crystal  space group  case  functional  remark  result  experimental value
InNb3O6  No. 123  -  r²SCAN  -  cell volume per atom 14 Å³/atom  -
Mn5Si3C  No. 193  -  r²SCAN  -  elastic shear modulus 104 GPa; E 257 GPa  -
Sc3O5  P1  -  r²SCAN  -  formation energy per atom -3.5 eV atom⁻¹  -
RbNaCoMnSe3  No. 19  -  HSE  -  magnetic moment 0.0 μB/atom  -
MgAg2GePo4  No. 82  -  r²SCAN  -  cell volume per atom 35 Å³/atom  -
Tl3CdNi4O14  No. 166  -  r²SCAN  the magnetic order is undecided  magnetic moment 0.0 μB/atom  -
calcium fluoride  No. 123  -  r²SCAN  -  mass density 3.18 g/cc; signed distance to the hull of all other phases (positive above) 250 meV per atom; cohesion energy 5.28 eV atom⁻¹  CaF2 (Fm-3m): density = 3.18 g/cm³ (natural), cohesive energy = 1548 kJ/mol (298 K, enthalpy of atomization at 25 C)
NiPd5  No. 187  -  r²SCAN  the magnetic order is undecided  maximum on-site magnetic moment 1.16 μ_B; μ0M 0.38 T; spin polarization ratio at the Fermi energy (absolute value) 72 %  -
ZrFeSn2  No. 115  -  r²SCAN  -  formation energy per atom -0.3 eV atom⁻¹  -
CdFe2S4  No. 121  -  r2SCAN+rVV10  -  magnetic moment 0.0 μB/atom  -
Mn3RuSi  No. 129  -  r²SCAN  the magnetic order is undecided  magnetic moment 0.0 μB/atom  -
Au2IrO3  No. 3  -  r²SCAN  -  cell volume per atom 13 Å³/atom  -
Gd2TaO5  No. 2  -  r²SCAN  -  formation energy per atom -3.5 eV atom⁻¹  -
Na2Ti4OsVO14  R3m  -  r2SCAN+U  -  maximum on-site magnetic moment 0.77 μ_B; μ0M 0.00 T; spin polarization ratio at the Fermi energy (absolute value) 0.00 %; ferromagnetic stabilization energy relative to the lowest competing magnetic order -120 meV per magnetic atom  -
La2NiGa3  No. 191  -  r²SCAN  -  magnetic moment 0.0 μB/atom  -
BaCo4Pt2  P-3  -  r²SCAN  -  cell volume per atom 18 Å³/atom  -
Cu4IrO4  No. 87  -  r²SCAN  -  magnetic moment 0.0 μB/atom  -
Ba2MgC6O6N6  No. 148  -  diffusion Monte Carlo on cohesion (with LDA's fixed nodes)  -  DMC cohesive energy 5.87 eV atom⁻¹  -
HfZr2N4  Pnma  -  r²SCAN  -  cell volume per atom 12 Å³/atom  -
copper(II) oxide  No. 131  transition: Néel  HSE06 fit to orders  -  Curie–Weiss temperature ΘCW from a spin-model fit to HSE06 energies of magnetic orders -86 K  -
V3BN4  P63mc  -  r²SCAN  -  formation energy per atom -1.1 eV atom⁻¹  -
Na3GaAs2  Ibam  -  r²SCAN  -  formation energy per atom -0.6 eV atom⁻¹  -
TiAlSi2C3N  No. 156  -  r²SCAN  -  formation energy per atom -0.6 eV atom⁻¹  -
FeCoP  No. 216  -  r²SCAN  -  mass density 6.96 g/cc; signed distance to the hull of all other phases (positive above) 169 meV per atom; cohesion energy 4.52 eV atom⁻¹; D(EF) 0.74 per eV per atom  -